Computed values

[r²SCAN] PdPt6Sn (P4/mmm, No. 123): avg. Bader charge (Pd) = 0.16 e, avg. Bader charge (Pt) = -0.24 e, avg. Bader charge (Sn) = 1.30 e
[r²SCAN] TiTa2Nb3 (C2/m, No. 12): avg. Bader charge (Ti) = 1.00 e, avg. Bader charge (Ta) = -0.39 e, avg. Bader charge (Nb) = -0.08 e
[r²SCAN] Pd5SnAs (P4/mmm): avg. Bader charge (Pd) = -0.19 e, avg. Bader charge (Sn) = 0.82 e, avg. Bader charge (As) = 0.14 e
[r²SCAN] Ba2RhZn4 (I4/mmm, No. 139): avg. Bader charge (Ba) = 1.22 e, avg. Bader charge (Rh) = -1.13 e, avg. Bader charge (Zn) = -0.33 e
[r²SCAN] Y4GaC2S (P-6m2, No. 187): avg. Bader charge (Y) = 1.80 e, avg. Bader charge (Ga) = -1.15 e, avg. Bader charge (C) = -2.30 e, avg. Bader charge (S) = -1.46 e
[r²SCAN] Ir2CuAl8 (Immm, No. 71): avg. Bader charge (Ir) = -5.14 e, avg. Bader charge (Cu) = -0.80 e, avg. Bader charge (Al) = 1.38 e
[r²SCAN] La2Ag2Zn15 (R-3m, No. 166): avg. Bader charge (La) = 1.42 e, avg. Bader charge (Ag) = -0.38 e, avg. Bader charge (Zn) = -0.14 e
[r2SCAN+rVV10] LiTl2LuBr6 (P21/c, No. 14): avg. Bader charge (Li) = 0.92 e, avg. Bader charge (Tl) = 0.72 e, avg. Bader charge (Lu) = 2.04 e, avg. Bader charge (Br) = -0.73 e
[r²SCAN] Ca8IrPd2 (Cm, No. 8): avg. Bader charge (Ca) = 1.10 e, avg. Bader charge (Ir) = -3.27 e, avg. Bader charge (Pd) = -2.76 e
[r²SCAN] Ti2Pt2Au (P4/mbm, No. 127): avg. Bader charge (Ti) = 1.59 e, avg. Bader charge (Pt) = -1.32 e, avg. Bader charge (Au) = -0.53 e
[r²SCAN] Mn5Co6Al (Cmmm, No. 65): avg. Bader charge (Mn) = 0.46 e, avg. Bader charge (Co) = -0.70 e, avg. Bader charge (Al) = 1.90 e
[r²SCAN] Co2Si-type Fe2P: avg. Bader charge (Fe) = 0.40 e, avg. Bader charge (P) = -0.81 e
[r²SCAN] Ca3AuGa2 (Cmmm, No. 65): avg. Bader charge (Ca) = 1.33 e, avg. Bader charge (Au) = -1.57 e, avg. Bader charge (Ga) = -1.22 e
[r²SCAN] Ti2CP (P63/mmc, No. 194): avg. Bader charge (Ti) = 1.65 e, avg. Bader charge (C) = -1.95 e, avg. Bader charge (P) = -1.34 e
[r2SCAN+U] K4Np3MoO12 (C2/m, No. 12): avg. Bader charge (K) = 0.85 e, avg. Bader charge (Np) = 2.78 e, avg. Bader charge (Mo) = 2.05 e, avg. Bader charge (O) = -1.15 e
[r²SCAN] CrFe2Rh9 (P4/mmm, No. 123): avg. Bader charge (Cr) = 1.04 e, avg. Bader charge (Fe) = 0.78 e, avg. Bader charge (Rh) = -0.29 e